Simulation summary

According to GGA-PBEsol, BAl3P3As (P3m1) has a formation energy of -0.26 eV per atom.
According to optB88-vdW, Y12AlSn3 (P4/mmm) (remark: doubtful: it includes the strain energy of another functional's geometry) has a formation energy of -0.39 eV per atom.
According to vdW-DF2, B4N3P (Amm2) has a formation energy of -0.49 eV per atom.
According to r²SCAN, Cd2SiGeP3Sb (P1) has a formation energy of -0.13 eV per atom.
At the r²SCAN level, In3GaN2Sb2 (Pm) (remark: doubtful: it includes the strain energy of another functional's geometry) shows a formation energy of -0.01 eV per atom.
According to HSE06, YCuZnAl2 (I4mm) (remark: doubtful: it includes the strain energy of another functional's geometry) has a formation energy of -0.46 eV per atom.
According to GGA-PBEsol, KIrS2 (R-3m) has a formation energy of -0.78 eV per atom.
At the GGA-PBEsol level, Zr3PtPdNiAl3 (P-62c) shows a formation energy of -0.84 eV per atom.
At the r²SCAN level, Ge3SnC4 (Pm) shows a formation energy of 0.89 eV per atom.
At the HSE06 level, Cu2SrSe2 (P-3m1) shows a formation energy of -1.05 eV per atom.
According to N12, Zr3NbMg2C2 (P3m1) has a formation energy of -0.44 eV per atom.
According to GGA-PBEsol, GaAlPSb (P3m1) has a formation energy of -0.17 eV per atom.
According to GGA-PBEsol, Sc2Ti2PSb (I4mm) has a formation energy of -0.94 eV per atom.
At the RPA@r²SCAN level, BSe (P63/mmc) shows a formation energy of 1.00 eV per atom.
According to r²SCAN, KSnS2 (R-3m) has a formation energy of -0.83 eV per atom.
At the r²SCAN level, BaAg2Sn3 (P6/mmm) shows a formation energy of -0.28 eV per atom.
At the HSE06 level, Hf4ZrSTe9 (Cm) (remark: doubtful: it includes the strain energy of another functional's geometry) shows a formation energy of -1.08 eV per atom.
At the r²SCAN+rVV10 level, AgCa2AlTe4 (I-42m) shows a formation energy of -0.95 eV per atom.
At the MACE-MPA-0 (machine-learned potential) level, Y3As2Bi (P-3m1) (P3m1 ordered phase, 17% dissimilar pairs) shows a formation energy of -1.32 eV per atom.
At the SCAN+rVV10 level, Al6C3N2 (R-3m) shows a formation energy of -0.70 eV per atom.
In experiments on AlSb (F-43m), the formation enthalpy is -12.034 kcal/mol (298 K). According to GGA-PBEsol, AlSb (Cmcm) has a formation energy of 0.01 eV per atom.
According to HSE06, Sr3TeS6 (C2/m) has a formation energy of -1.12 eV per atom.
According to GGA-PBEsol, Ga4Al3As3Sb4 (R3m) has a formation energy of -0.18 eV per atom.
According to MACE-MPA-0 (machine-learned potential), CoNi5Si3 (Amm2) has a formation energy of -0.52 eV per atom.